Simulation summary

InVSe2 in P-6m2 by DFT (PBEsol) → electronic density of states near the Fermi level (within about 0.4 eV) 0.531 states/eV per atom
ordered In0.5Ga0.375Al0.125Sb in Cm, substitutional Sn on the Ga site (site 2 of 3), 1/6 substitution by BEEF-vdW (remark: doubtful) → substitutional energy 0.45 eV
La2Ag3CuSn4 in P-4m2 by hybrid DFT (HSE06) → electronic density of states near the Fermi level (within about 0.4 eV) 0.314 states/eV per atom
AgAu2Y3CdMg2 in Amm2 by rMS-RPBEl → formation energy per atom -0.65 eV per atom
CuAg2Mg(100) in I-4m2, thickness t = 5.9 Å by PET-OMat-S (machine-learned potential) → surface energy 0.96 J/m2
Mg4AlSn in P4/mmm, (101) surface, 3.9 Å film by DFT (r2SCAN) → electronic density of states near the Fermi level (within about 0.2 eV) 0.543 states/eV per atom
InY4Se3 in I4/mmm, substitutional P on the Se site (site 2 of 2), 1/15 substitution by TASK → electronic density of states near the Fermi level (within about 0.4 eV) 0.235 states/eV per atom
CoLa4Te2(100) in I4/mmm, thickness t = 9.7 Å by hybrid DFT (HSE06) → theoretical electronic band gap 0.00 eV